{"formula": "bare Mo(110) surface", "case": "As atom (bonded to 4 Mo of the surface) of reacted AsH3 (split into As (on Mo) and 3 × H (on Mo)), coverage 0.89 per nm²", "xc": "r²SCAN+rVV10", "remark": "other products may be lower", "shortest As(adsorbate)–Mo(surface) bond length [Å]": 2.49, "max. As-Mo bond length (adsorbate-substrate) [Å]": 2.86, "height h above the top non-H atom of the adsorbate-free slab [Å]": 1.9}